First-principles data

Task: estimate the r²SCAN+rVV10 on rev-vdW-DF2 geometries result for an ordered monolayer of the phosphonic acid C7H9O3P (R-PO(OH)2 → RPO3H* + ½ H2, R = benzyl) on unmodified nickel (111) (areal density 4.81 nm⁻², 2-molecule supercell) (remark: not checked against measurements; uncertain by about 0.2 μB).
Answer: spin moment of the ferromagnetic slab after coating minus that before 0.1 μB per molecule

Q: What does r2SCAN give for O on C's site with added H near the interface of nitrided SiO2 on the polar faces of 4H-SiC (3.3 Å inside 4H-SiC at interface 1 with nitrided SiO2 (Si face, (0001))) (remark: one site in one model; shallow levels aren't counted)?
A: The thermodynamically stable charge state with EF at the 4H-SiC valence band maximum is 1 e and the stable defect charge in the n-type limit (EF = E_CBM) of 4H-SiC is 0.00 e.

Task: estimate the CCSD(T)//ωB97X-D3(BJ) result for the gas-phase dissociative electron attachment e⁻ + InBr3(NCMe) → InBr2(NCMe)⁻ (as loosely held pieces) + Br (NCMe: acetonitrile) (remark: not checked against measurements).
Answer: reaction threshold energy from thermochemistry at 0 K 0.14 eV

Task: estimate the optB88-vdW on rev-vdW-DF2 geometries result for an ordered monolayer of the alcohol C8H18O (R-OH → RO* + H*, R = octyl, H* on a surface anion) on clean (1-102) facet of α-phase Al2O3 (remark: this kind of calculation missed its lab check).
Answer: surface density that minimises the energy per molecule, of the two values 2.74 and 4.11 4.11 molecules/nm²

Q: What does r²SCAN ΔSCF on r²SCAN+rVV10 geometries give for an In atom (in C5H13InNO; bonded to C and O, and to 2 O of the surface) of the adsorbed product of the step O-InMe(dmp)* + H2O → O-In(OH)(dmp)* + CH4 (earlier: InMe2(dmp) binds at O-H and loses Me as CH4; dmp = 3-dimethylaminopropyl) on ZnO(0001) (wurtzite, hydroxylated, 5.6 bridging OH/nm²) (coverage 0.92 × 10¹⁴ cm⁻²) (remark: not checked against measurements; the slab has an unscreened polarization field; the product may have lower forms)?
A: The core-level In 3d5/2 binding-energy shift (relative to In bonded to 3 C and N in gaseous InMe2(dmp)) is -1.74 eV, the initial-state part of the In 3d5/2 shift (relative to In bonded to 3 C and N in gaseous InMe2(dmp)) is -0.77 eV and the final-state (screening) part of the In 3d5/2 shift (relative to In bonded to 3 C and N in gaseous InMe2(dmp)) is -0.97 eV.

Q: What does HSE06 on r²SCAN geometries give for an O atom (bonded to 3 Ga; 2.66 Å from the defect) at an O vacancy holding one H (charge +1; as H on metal; the missing O was bonded to 2 Ga and 1 Zn; nearest metals Ga at 2.1 Å, Zn at 2.4 Å, Ga at 2.5 Å, Ga at 2.6 Å and Zn at 3.2 Å) in amorphous gallium zinc oxide with an atomic Ga:Zn ratio of 2:1 (remark: such values missed their lab check; a learned potential made the glass)?
A: The NQCC C_Q for ¹⁷O is 6.34 MHz.

Task: estimate the ωB97M-V//ωB97X-D3(BJ) result for the protonolysis reaction RuHCl(CO)3(g) + H2(g) → RuH2(CO)3(g) + HCl(g) (remark: this method missed its lab check on transition metals' reaction enthalpies).
Answer: enthalpy of reaction at 298 K 78.9 kJ mol⁻¹, ΔrG(100 °C, 1 bar) 69.2 kJ mol⁻¹, ΔrG(200 °C, 1 bar) 66.4 kJ mol⁻¹, ΔrG(300 °C, 1 bar) 63.9 kJ mol⁻¹ and ΔrG(400 °C, 1 bar) 61.4 kJ mol⁻¹

Task: estimate the RPBE//rev-vdW-DF2 result for the reaction 2 Ni(iPr-dad)2(g) + 3 AlI3(g) → Ni2Al3(s) + 8 CH3CCH(g) + 8 HCN(g) + 15/2 H2(g) + 9 HI(g) (iPr-dad: 1,4-diisopropyl-1,4-diazabutadiene) (remark: this method missed its lab check, putting depositions too far uphill).
Answer: electronic energy of reaction 31.40 eV, reaction free energy at 200 °C with each gas at 1 bar 6.96 eV, reaction free energy at 300 °C with each gas at 1 bar 2.74 eV and reaction free energy at 400 °C with each gas at 1 bar -1.50 eV